HSE03 gives CdMg3SeTe3 (Amm2) a m_e* of 0.18 mₑ.
DFT (PBEsol) gives trigonal Nb3V3C2N4 (P3m1, no. 156) a N(E) within ~0.4 eV of E_F of 0.567 states/eV per atom, a G_H of 156.7 GPa, a VRH Young's modulus of 402.0 GPa, a C11 of 517.0 GPa, a C12 of 201.4 GPa and a C13 of 207.0 GPa.